compound  space group  method  enthalpy of formation [eV per atom]
Au2I4BrCl  No. 6  r2SCAN meta-GGA  -0.19